We ran HSE on VPd2NiGe2 (001) (space group P-4m2) (6.6 Å thick film) (remark: doubtful) and found that its workfunction is 4.76 eV.
We ran r²SCAN on a neutral vacant Np site (site 1 of 2) in NpPt3 (space group P6_3/mmc) (Np-rich environment, 32 atoms per supercell) (remark: doubtful: it includes the strain energy of another functional's geometry) and found that its energy of formation is 6.17 eV.